Calculated properties

hafnium disulfide (HfS2) (P-3m1), 1T polytype, shearing of (0001) planes in the [-1100] direction, other stresses allowed to relax; rev-vdW-DF2 (remark: the indices depend on the axes' setting, which may be turned 180° about c from the usual one); shear component of the Cauchy stress at an imposed shear strain of 1.4%: 0.16 GPa; shear component of the Cauchy stress at an imposed shear strain of 3.5%: 0.39 GPa; shear component of the Cauchy stress at an imposed shear strain of 7%: 0.73 GPa; shear component of the Cauchy stress at an imposed shear strain of 8.8%: 0.84 GPa; shear component of the Cauchy stress at an imposed shear strain of 10.5%: 0.90 GPa; shear component of the Cauchy stress at an imposed shear strain of 12.1%: 0.91 GPa